TaNbO5 [P2/m] (+1.2% biaxial strain in the (001) plane) was studied in GLLB-SC (remark: doubtful), where its m_e* equals 1.84 m_0.

CoNiAl2 [P4/mmm] was studied in GGA-PBEsol (remark: doubtful: it includes the strain energy of another functional's geometry), where its E_f equals -0.64 eV per atom.